Crystal & Symmetry & System & Theory & Result \\
\hline
strontium hydride chloride & #129 & - & r2SCAN meta-GGA & square root of the per-axis mean-square displacement (MSD) of Sr at 298 K 0.097 Å; square root of the per-axis mean-square displacement (MSD) of H at 298 K 0.155 Å; square root of the per-axis mean-square displacement (MSD) of Cl at 298 K 0.113 Å \\
CuAu-ordered copper aluminum selenide & - & 300 K & r²SCAN+rVV10 & κ$_{L}$ 2.0 W/m·K; k$_{L}$ (no isotope scattering) 2.0 W/m·K; lattice thermal conductivity at a grain size of 100 nm 1.6 W/m·K; phonon thermal diffusivity 1.1 mm²/s; constant-volume heat capacity 1.81 MJ/(m³ K); heat-capacity-weighted anharmonic linewidth-to-frequency ratio in percent 4.7 \\